Simulation summary

- Ag5Au3S4 [P1]: r²SCAN elastic constant (C24) -2.6 GPa, elastic constant (C25) 5.2 GPa, elastic constant (C26) -7.1 GPa, elastic constant (C34) 4.4 GPa, elastic constant (C35) 6.1 GPa, elastic constant (C36) -2.0 GPa
- TiFeIrAl [F-43m, no. 216]: r²SCAN bulk over shear modulus 1.59, longitudinal sound speed 6.44 km/s, transverse sound speed 3.77 km/s, mean sound speed 4.18 km/s, Debye temperature 527 K, minimum lattice thermal conductivity 1.4 W/(m K)
- CrNi6Ir [I4/mmm, no. 139]: r²SCAN field gradient Vzz (Cr) 1.71 ×10²¹ V/m², field gradient's asymmetry (Cr) 0.00, quadrupole coupling size (Cr) 6.19 MHz, highest NQR line (Cr) 3.10 MHz
- KSmP2S6 [P21, no. 4]: r²SCAN mean Bader charge (K) 0.85 e, mean Bader charge (Sm) 1.99 e, mean Bader charge (P) 1.40 e, mean Bader charge (S) -0.94 e
- Ba4Pt3Au [Pmm2, no. 25]: r²SCAN mean interband ε2 from 800 to 2500 nm 8.0
- Sr2MgAu4Ga3 [P-4m2, no. 115]: r²SCAN field gradient Vzz (Sr) 1.64 ×10²¹ V/m², field gradient's asymmetry (Sr) 0.17, quadrupole coupling size (Sr) 12.1 MHz, highest NQR line (Sr) 2.01 MHz, field gradient Vzz (Mg) 0.47 ×10²¹ V/m², field gradient's asymmetry (Mg) 0.00
- ludwigite Ni2MnO2(BO3): r²SCAN+U electron effective mass 3.00 m_e
- LaNi5Ge2 [Immm]: r²SCAN absorption of a small sphere in water (400 to 700 nm) 20 μm²/μm³, absorption of a small sphere in water (700 to 1350 nm) 4.5 μm²/μm³
- Ti3VIr6 [P21/m, no. 11]: r²SCAN states at the Fermi level per eV per atom of its element (Ti 3d) 0.55, states at the Fermi level per eV per atom of its element (V 3d) 1.20, states at the Fermi level per eV per atom of its element (Ir 5d) 0.34
- K2CeTeO6 [Fm-3m, no. 225]: r²SCAN elastic constant (C11) 287 GPa, elastic constant (C12) 64.7 GPa, elastic constant (C44) 60.0 GPa
- KTl2AlF6 [Fm-3m, no. 225]: r²SCAN electrons per atom (filled shells, K 3p) 6.0, band centre from the valence band top (filled shells, K 3p) -10.02 eV, electrons per atom (filled shells, Tl 6s) 1.8, band centre from the valence band top (filled shells, Tl 6s) -1.78 eV, electrons per atom (filled shells, Tl 6p) 0.4, band centre from the valence band top (filled shells, Tl 6p) -2.43 eV
- TiNiH3 [Cmcm]: r²SCAN mean Bader charge (Ti) 1.61 e, mean Bader charge (Ni) -0.20 e, mean Bader charge (H) -0.47 e
- ScPd5Cu2 [Pbam, no. 55]: r²SCAN electrons per atom (filled shells, Sc 3d) 1.7, band centre from the Fermi level (filled shells, Sc 3d) -3.02 eV, electrons per atom (filled shells, Pd 4d) 9.4, band centre from the Fermi level (filled shells, Pd 4d) -2.85 eV, electrons per atom (filled shells, Cu 3d) 9.8, band centre from the Fermi level (filled shells, Cu 3d) -2.39 eV
- RbU2O5F [P4/mmm, no. 123]: r²SCAN+U electron density of states mass 3.4 m_e, effective density of conduction states at 300 K 1.6e+20 per cm³, distance to the next conduction band of its spin 0.00 eV, distance to the next valence band of its spin 0.00 eV
- NaGaHfCl6 [P-31c, no. 163]: r²SCAN+rVV10 field gradient Vzz (Cl) 6.85 ×10²¹ V/m², field gradient's asymmetry (Cl) 0.45, quadrupole coupling size (Cl) 13.5 MHz, highest NQR line (Cl) 6.99 MHz
- EuCmO4 [R-3m, no. 166]: r²SCAN net moment 11 μB per formula unit, magnetisation 1.62 T, spin polarisation at Fermi level 100 %
- needle-like SrHfSe3 [Pnma, no. 62]: r²SCAN+rVV10 volume 25.4 Å³/atom
- Ti4CuGe3 [I4/mcm]: r²SCAN resistivity times mean free path along worst axis 26.2 ×10⁻¹⁶ Ω m², spin polarisation of current 11 %
- Zr4AuAlN2 [P-6m2, no. 187]: r²SCAN interband ε2 (3 eV) 13, interband ε2 (5 eV) 7.2
- ScHf4In5 [P4/mmm, no. 123]: r²SCAN elastic constant (C11) 177 GPa, elastic constant (C12) 53.4 GPa, elastic constant (C13) 70.1 GPa, elastic constant (C33) 150 GPa, elastic constant (C44) 78.1 GPa, elastic constant (C66) 39.2 GPa
- K3As2Te4 [C2/c, no. 15]: r²SCAN+rVV10 states at the Fermi level 0.36 per eV per atom
- CsGeIBr2 [P4/mmm, no. 123]: r²SCAN+rVV10 distance to the next valence band 1.79 eV
- Ba2CuGa [P21/m]: r²SCAN quadrupole coupling size (Ga) 22.1 MHz, highest NQR line (Ga) 11.3 MHz
- Li3V2O4F2 [P21/m, no. 11]: HSE theoretical least direct gap 1.82 eV